Simulation summary

When RbCsCl2 (P4/mmm) is calculated with LDA, the ΔE_mix vs. Fm-3m RbCl and Fm-3m CsCl is 14.55 meV per atom.